DFT results

## Mn_Al substitution at the Σ3 (111)[1-10] STGB in CsCl-type RuAl, GB solute coverage = 6.49 atoms nm⁻²
LDA + Landauer transport results
remark: the same calculation in r2SCAN missed its lab check on pure metals' clean boundaries; the solute hardly binds there; the solute's site lies off the boundary plane; what a magnetic solute adds depends strongly on the functional; may not be converged
RA_↑: 4.18 fΩ m²
spin-down areal resistance: 3.17 fΩ m²

## CsCl-type NiAl(110)/12.1 N atoms per nm²/CsCl-type NiAl(110) junction, stack given from the bottom upwards, close-packed rows aligned
PBEsol + Landauer transport results
remark: the same calculation in r2SCAN missed its lab check on sharp joins of pure metals; an idealized interface; its magnetic state is unsure; a lower structure may exist
RA_↑: 6.12 fΩ m²
spin-down areal resistance: 6.12 fΩ m²

## Mo at the Σ9 (221)[1-10] symmetric tilt grain boundary in fcc Cu, substituting for Cu, 2.61 solute atoms per nm²
r2SCAN + Landauer transport results
remark: this method missed its lab check on pure metals' clean boundaries; what a magnetic solute adds depends strongly on the functional; the functionals differ on the solute's moment; may not be converged
RA_↑: 1.99 fΩ m²
spin-down areal resistance: 1.88 fΩ m²

## nickel impurity at the Σ5 (210)[001] symmetric tilt boundary in fcc rhodium, replacing Rh, 6.19 solute atoms per nm²
LDA + Landauer transport results
remark: the same calculation in r2SCAN missed its lab check on pure metals' clean boundaries; the solute changed the boundary's structure; what a magnetic solute adds depends strongly on the functional; the functionals differ on the solute's moment; may not be converged; its magnetic state is unsure
RA_↑: 0.807 fΩ m²
spin-down areal resistance: 0.807 fΩ m²